Computed values

Task: estimate the RPBE + defect scattering theory result for Ru2Al3 [I4/mmm] (remark: not checked against measurements).
Answer: residual resistivity per at.% of excess Ru (dilute limit, with Ru on Al's site as the compensating defect, at the 2a Al site) 61.3 μΩ cm and residual resistivity per at.% of excess Al (dilute limit, with Al on Ru's site as the compensating defect) 44.7 μΩ cm

Task: estimate the r²SCAN+rVV10//rev-vdW-DF2 result for MoO₂(C₂H₄)F* → MoO₂F* + C₂H₄* on Mo(110) (remark: the same calculation in rev-vdW-DF2 missed its lab check).
Answer: activation barrier from the adsorbed reactant 0.57 eV

Task: estimate the rev-vdW-DF2 result for adsorbed CH₃C(CH)(O)O on Ru(101̄1).
Answer: net Bader charge on the adsorbate -1.28 e, work function change on adsorption (one adsorbate per 0.93 nm²) -0.55 eV and highest harmonic wavenumber of the adsorbate 3040 cm-1

Task: estimate the harmonic transition-state theory on r²SCAN+rVV10//rev-vdW-DF2 result for N(CH₃)₂* → CH₃NCH₂* + H* on the Sc/Si-terminated ScSi(010) surface (lattice constants c < a < b) (remark: the same calculation in rev-vdW-DF2 missed its lab check on barriers).
Answer: log10 of the forward rate constant in s⁻¹ (200 °C) 3.2, log10 of the forward rate constant in s⁻¹ (300 °C) 4.9 and log10 of the forward rate constant in s⁻¹ (400 °C) 6.1

Q: What does r²SCAN+rVV10 give for polar orthorhombic (Pca21) Hf₀.₅Zr₀.₅O₂ with Gd on 6.25% of the cation sites and Ta on 6.25% of the cation sites (stress-free, one quasi-random Hf14Zr14Gd2Ta2O64 cell, single domain, axis 1 the long one and 3 along the polarization as counted from fluorite)?
A: The clamped-ion piezoelectric constant e33 is 0.64 C/m², the internal-strain part of the piezoelectric constant e33 is -2.24 C/m² and the clamped-ion elastic constant C33 is 435 GPa.

Q: What does ωB97X-D3(BJ) give for gaseous SiF(NHMe) (name: fluoro(methylamido)silicon)?
A: The Hirshfeld charge on the Si atom is 0.27 e, the Hirshfeld charge on the F atom is -0.22 e and the Hirshfeld charge on the methylamido ligand is -0.05 e.

Q: What does ωB97M-V/SMD//B3LYP-D4 with no outer waters give for the aqueous conversion of [Cu(C3H5NO2S)(H2O)]⁻ (distorted T-shaped, singlet, ligand bound by 1 amine N and 1 thiol S) to [Cu(C3H6NO2S)(OH)]⁻ (linear, singlet, ligand bound by 1 thiol S, protonated at amine N) (balanced by liquid water; ligand, in any protonation state: L-cysteinate) (remark: not checked against measurements)?
A: The standard Gibbs energy change at 25 °C is 3.4 kJ/mol.

Q: What does r²SCAN+rVV10 give for the band of the O-H stretch of weakly hydrogen-bonded OH bonded to Si (2 modes per cell) at the reacting site before the step O-H* + HfCl4 → O-HfCl3* + HCl on hydroxylated α-cristobalite SiO₂(101) (single silanols, 4.9 OH/nm²) (1.6 nm² cell)?
A: The mean length of the stretching bonds is 0.968 Å, the Cartesian force constant between the bond's two atoms (along the bond) is 47.1 eV/Å² and the hydrogen-bond length from H to O is 2.30 Å.

Q: What does RPBE//rev-vdW-DF2 give for the reaction Ru(C6H6)(chd)(g) + SiH3CH3(g) → RuSi(s) + 13/6 C6H6(g) + 7/2 H2(g) (chd: 1,3-cyclohexadiene) (remark: this method missed its lab check, putting depositions too far uphill)?
A: The electronic reaction energy is -1.70 eV, the reaction free energy with each gas at 1 bar (200 °C) is -4.21 eV, the reaction free energy with each gas at 1 bar (300 °C) is -4.64 eV and the reaction free energy with each gas at 1 bar (400 °C) is -5.08 eV.

Q: What does B3LYP-D4/C-PCM with no outer waters give for the RuF₆²⁻ ion in water solution (octahedral, triplet)?
A: The zero-point energy is 30.2 kJ/mol, the harmonic wavenumber of the symmetric stretch of the bonds to Ru is 571 cm-1 and the coordination number of Ru is 6.

Q: What does harmonic transition-state theory on optB88-vdW//rev-vdW-DF2 give for cyclo[CH₂CH₂CH₂CHCH]* → cyclo[CH₂CH₂CHCHCH]* + H* on Rh(111) (remark: the same calculation in rev-vdW-DF2 missed its lab check on barriers)?
A: The log10 of the forward rate constant in s⁻¹ (200 °C) is 8.3, the log10 of the forward rate constant in s⁻¹ (300 °C) is 9.1, the log10 of the forward rate constant in s⁻¹ (400 °C) is 9.7, the log10 of the backward rate constant in s⁻¹ (300 °C, per site at unit coverages) is 6.7 and the log10 of the reaction probability per collision from the gas (300 °C) is 0.0.

Task: estimate the r2SCAN meta-GGA result for the recoil ejection of Si(OH) from the surface of Si(111), with one OH on each top Si atom (kick along the outward normal to the group Si(OH) as a whole, which has 3 Si-Si bonds to the surface and whose Si lies 2.15 Å below the highest atom, 1.15 nm² cell at 0 K) (remark: Bader's method divides the host's own bonds unreliably).
Answer: Bader charge of the kicked Si (before the kick) 0.83 e and mean Bader charge of the Si bonded to it (before the kick) -0.01 e

Q: What does LAK with a full core hole on r²SCAN geometries give for an O atom (neighbours Zn at 1.92 Å (which has 4 O), Zn at 1.95 Å (5 O), Zn at 1.98 Å (4 O), In at 2.09 Å (5 O)) in amorphous In-Zn oxide (In:Zn = 1:1) (defect-free, quenched sample 3, 1 eV broadening, energy scale calibrated to ZnO's measured peak) (remark: not checked against measurements; a learned potential made the glass)?
A: The peak cross-section of the O K-edge absorption (the only peak) is 1.05 Mb.

Task: estimate the ωB97M-V//ωB97X-D3(BJ) result for gaseous TiF2(NMe2)⁺ (cation of: (dimethylamido)difluorotitanium).
Answer: ground-state spin multiplicity 1

Q: What does RPBE give for a 6-atom Au cluster on bare tetragonal W2N(001), of the β-Mo2N type (lowest form found, unreacted with the surface) (remark: the same calculation in r2SCAN+rVV10 missed its lab check; the surface is metastable, as it has a lower form; the flat form isn't level)?
A: The binding energy per atom against isolated adatoms (positive if bound) is -0.17 eV, the energy to detach one atom as an isolated adatom is -0.57 eV, the energy per atom relative to the bulk metal is -0.48 eV, the binding energy per atom against free atoms (positive if bound) is 2.94 eV and the energy to split into adsorbed clusters of 3 and 3 atoms is 0.25 eV.

Task: estimate the transition-state theory on optB88-vdW//r²SCAN+rVV10 result for the reaction MoCl5 → MoCl4* + Cl* at a full inhibitor layer of trimethoxy(phenyl)silane (bound by SiPh(OMe)3 → SiC8H11O2* + CH3O*; 1.1 per nm²), less one molecule per cell, on TiN(100) (clean surface) (1.78 nm² cell, gas at 10 Pa) (remark: not checked against measurements; with estimated vibrations).
Answer: Arrhenius activation energy of the reaction from the adsorbed state (400 °C) 0.80 eV, log10 of the rate constant of the reaction from the adsorbed state in s⁻¹ (400 °C) 7.2, log10 of the reverse rate constant in s⁻¹ (400 °C) 5.2 and log10 of the forward rate per site in s⁻¹, ignoring the reverse reaction (400 °C) 4.1